the [Ce(C3H2O4)2(OH)(H2O)2]²⁻ dianion in the aqueous phase (pentagonal bipyramidal, doublet, ligand bound by 4 carboxyl O; ligand, in any protonation state: malonate) was studied in B3LYP-D4/C-PCM with 12 explicit outer waters, where its average Ce–O(carboxyl) bond length equals 2.481 Å, its mean Ce–O(hydroxo) distance equals 2.361 Å, its mean cerium–oxygen distance for inner-sphere water ligands equals 2.628 Å, its number of H-bonds donated by the solute to the outer waters equals 4 and its number of solute–outer water hydrogen bonds with the solute as acceptor equals 10.